Nb4TaC4N [Amm2] by r2SCAN meta-GGA (remark: doubtful: it includes the strain energy of another functional's geometry) → alloy formation enthalpy from the Amm2 parent compounds Nb4TaN5 and Nb4TaC5 -9.605 meV per atom